Calculated properties

AM05 run on cubic SnTe finished: TO phonon frequency at Γ = 21.5 cm^-1; vs expt.: zone-centre TO phonon = 3.2 meV (rock salt, 4 K)
optB86b-vdW run on potassium iodide (KI) (space group #225) finished: TO phonon frequency at Γ = 107 cm^-1; vs expt.: zone-centre TO phonon = 102 cm⁻¹ (NaCl type)
AM05 run on InTe (space group Fm-3m) finished: TO phonon frequency at Γ = 86.9 cm^-1
PET-OMAD, harmonic, on a structure that the potential relaxed and DFT didn't run on zinc-blende AlP finished: TO phonon frequency at Γ = 431 cm^-1; vs expt.: zone-centre TO phonon = 54.5 meV (zincblende)
revPBE+D3 run on Li2GeO3 (space group #36) (remark: the highest polar mode's) finished: TO phonon frequency at Γ = 784 cm^-1
optB86b-vdW run on copper nitride (Cu3N) (space group #221) (remark: the highest polar mode's) finished: TO phonon frequency at Γ = 651 cm^-1
vdW-DF3-opt2 run on β-MnS finished: TO phonon frequency at Γ = 299 cm^-1
r2SCAN+rVV10 run on CrBr3 (space group R-3) (remark: the highest polar mode's) finished: TO phonon frequency at Γ = 305 cm^-1
vdW-DF-cx run on cubic ZrO2 (space group #225) finished: TO phonon frequency at Γ = 254 cm^-1; vs expt.: zone-centre TO phonon = 354 cm⁻¹ (fluorite)
PBE+D3 run on rock-salt MgS (space group #225) finished: TO phonon frequency at Γ = 253 cm^-1; vs expt.: zone-centre TO phonon = 251 cm⁻¹ (NaCl type)
r2SCAN-L run on rock-salt CaS (space group #225) finished: TO phonon frequency at Γ = 231 cm^-1; vs expt.: zone-centre TO phonon = 229 cm⁻¹
RPBE run on beta-K2SO4 (remark: the highest polar mode's) finished: TO phonon frequency at Γ = 1076 cm^-1
BLYP run on rock-salt EuSe (space group #225) finished: TO phonon frequency at Γ = 114 cm^-1; vs expt.: zone-centre TO phonon = 130 cm⁻¹ (cubic, 4.2 K, Raman scattering)
revPBE run on rock-salt CoO (remark: the mean of the levels into which its lower symmetry splits it) finished: TO phonon frequency at Γ = 327 cm^-1; vs expt.: zone-centre TO phonon = 349 cm⁻¹ (infrared)
PBE0 run on cubic GaP finished: TO phonon frequency at Γ = 364 cm^-1; vs expt.: zone-centre TO phonon = 366.3 cm⁻¹ (zincblende, 300 K, infrared reflection or Raman)
r2SCANh run on scheelite SrWO4 (remark: the highest polar mode's) finished: TO phonon frequency at Γ = 818 cm^-1
rVV10 run on sodium iodide (NaI) (space group #225) finished: TO phonon frequency at Γ = 119 cm^-1; vs expt.: zone-centre TO phonon = 117 cm⁻¹ (infrared reflectivity oscillator fit)
LDA run on tetragonal Na3SbS4 (space group P-421c) (remark: the highest polar mode's) finished: TO phonon frequency at Γ = 384 cm^-1
LDA run on rock-salt CrN finished: TO phonon frequency at Γ = 322 cm^-1
r2SCAN run on TbPO4 (space group I41/amd) (remark: the highest polar mode's) finished: TO phonon frequency at Γ = 1052 cm^-1
r2SCAN0 run on β-K2CrO4 (remark: the highest polar mode's) finished: TO phonon frequency at Γ = 1021 cm^-1
revTPSS run on antifluorite Mg2Si finished: TO phonon frequency at Γ = 281 cm^-1; vs expt.: zone-centre TO phonon = 267 cm⁻¹ (fluorite, infrared-active F1u mode)
B3LYP run on mcconnellite (CuCrO2) (remark: the highest polar mode's) finished: TO phonon frequency at Γ = 666 cm^-1
PET-OMat, harmonic, on a structure that the potential relaxed and DFT didn't run on rock-salt LaS (space group Fm-3m) finished: TO phonon frequency at Γ = 251 cm^-1
HSEsol run on diamond (C) finished: TO phonon frequency at Γ = 1382 cm^-1, zone-centre longitudinal optic mode frequency = 1382 cm^-1; vs expt.: zone-centre TO phonon = 1332 cm⁻¹ (diamond, first-order Raman shift), zone-centre LO phonon = 1333 cm⁻¹ (diamond)
r2SCAN0 run on c-BAs finished: TO phonon frequency at Γ = 729 cm^-1; vs expt.: zone-centre TO phonon = 695 cm⁻¹ (zinc blende, Raman scattering)
revPBE+D3 run on rock-salt LiBr (space group #225) finished: TO phonon frequency at Γ = 206 cm^-1; vs expt.: zone-centre TO phonon = 170.9 cm⁻¹ (300 K)
vdW-DF3-opt2 run on cubic BaZrO3 (space group Pm-3m) (remark: the highest polar mode's) finished: TO phonon frequency at Γ = 504 cm^-1
LDA run on alpha-KHF2 (space group I4/mcm) (remark: the highest polar mode's) finished: TO phonon frequency at Γ = 1699 cm^-1
r2SCAN+D4 run on trigonal Li2ZrF6 (remark: the highest polar mode's) finished: TO phonon frequency at Γ = 496 cm^-1
RPBE run on HoPO4 (space group I41/amd) (remark: the highest polar mode's) finished: TO phonon frequency at Γ = 993 cm^-1
vdW-DF2 run on rock-salt SrSe (space group Fm-3m) finished: TO phonon frequency at Γ = 124 cm^-1; vs expt.: zone-centre TO phonon = 141 cm⁻¹